Simulation summary

WFeIrRh (space group I-4m2, #119) / HSE06 / mean density of states in a window of roughly ±0.2 eV centred on E_F: 0.405 states/eV per atom / near-E_F spin polarization: -27.34 % / largest on-site spin moment: 3.357 μ_B
TiAg2Al3 (space group Pm, #6), on the lattice of TiCu2Al3 / LDA / mean density of states in a window of roughly ±0.2 eV centred on E_F: 0.346 states/eV per atom